DFT results

Task: estimate the DD-RSH-CAM result for tungsten at the carbon position (WC) in 4H-silicon carbide (at the 2b Wyckoff position with 4 Si nearest neighbours, average distance 1.88 Å).
Answer: emission bandwidth at room temperature for hole capture by a center of charge 0 0.35 eV